Calculated properties

r2SCAN+rVV10 predicts that BaSr3Ti4O12 (P4/mmm) has a heat of formation of -3.52 eV/atom. HSE gives Al2SiSe (#122) a heat of formation of -0.37 eV/atom. r2SCAN+rVV10 gives WTaZnN3 (#186) a heat of formation of -0.74 eV/atom. r²SCAN gives AlGa2P3 (#156) a heat of formation of -0.60 eV/atom.